Simulation summary

Crystal; Space group; System; Method; Remark; Overall reaction energy per atom removed [eV]
Ni(111) with an adatom; -; reaction Ni* + CO(g) → Ni(CO)(g) at the added Ni atom (originally bonded to 3 Ni), 1.30 nm² cell; RPBE//r²SCAN+rVV10; not checked against measurements; 0.80
(110) MgF2; -; reaction Mg* + 2 F* + 2 Si(CH3)3(OCH3)(g) → Mg vacancy + Mg(OCH3)2(g) + 2 SiF(CH3)3(g) at a top Mg atom (originally bonded to 5 F), 1.58 nm² surface cell; ωB97M-V//r²SCAN+rVV10; r2SCAN+rVV10 missed its lab check on which materials etch; 6.26
InF3 in its bulk form; R-3c; etch reaction InF3(s) + 2 CF3COOH(g) → InF(CF3COO)2(g) + 2 HF(g); r²SCAN+rVV10; -; 2.68
bulk Fe; Im-3m; etch reaction Fe(s) + Hhfac(g) → Fe(hfac)(g) + 0.5 H2(g); rev-vdW-DF2//r²SCAN+rVV10; "only r2SCAN+rVV10 has a lab check's verdict; another spin state is close in energy"; 2.86
fluorinated rutile SnO2(110) (9.3 F/nm²); -; reaction Sn* + 4 F* + 3 Hacnac(g) → Sn vacancy + SnF(acnac)3(g) + 3 HF(g) (acnac = 4-iminopent-2-en-2-olate) at a top Sn atom (originally bonded to 5 O and 1 F), 1.29 nm² surface cell; rev-vdW-DF2//r²SCAN+rVV10; "r2SCAN+rVV10 missed its lab check on which materials etch; sensitive to the slab's thickness"; 4.68
(111) BaF2; -; reaction Ba* + 2 F* + 2 HI(g) → Ba vacancy + BaI2(g) + 2 HF(g) at a top Ba atom (originally bonded to 7 F), 1.48 nm² surface cell; ωB97M-V//r²SCAN+rVV10; r2SCAN+rVV10 missed its lab check on which materials etch; 5.41
LiF in its bulk form; Fm-3m; etch reaction LiF(s) + 2 NMe3(g) → LiF(NMe3)2(g); ωB97M-V//r²SCAN+rVV10; only r2SCAN+rVV10 has a lab check's verdict; 1.28
fluorinated anatase TiO2(101) (10.3 F nm⁻²); -; reaction Ti* + 4 F* + 4 H2(g) → Ti vacancy + TiH4(g) + 4 HF(g) at a top Ti atom (originally bonded to 4 O and 2 F), 1.16 nm² surface cell; r²SCAN+rVV10; this method missed its lab check on which materials etch; 12.95